Calculated properties

According to HSE06, NaLi2BP2O8 (P-1) has a theoretical minimum vertical gap between the valence and conduction bands of 8.02 eV.
According to r2SCAN, SrPdSn (Pnma) (no spin) has a shear modulus of 23.7 GPa and a Young's modulus E of 63.1 GPa.